First-principles data

[GGA-PBEsol] Ru2NdCP (Cmcm, No. 63): magnetic moment = 0.64 μB per atom
[LDA] C15H7Cl2N4O2 (P2_1/c, No. 14), 1 GPa: hole mass (harmonic mean over directions) = 0.999 m_e
[GGA-PBEsol] AlIn5P5As (P3m1, No. 156): electron effective mass = 0.06 electron masses
[MACE-MPA-0 (machine-learned potential)] CoFe4Sb4 (I4/m, No. 87): volume = 18.1 Å³ per atom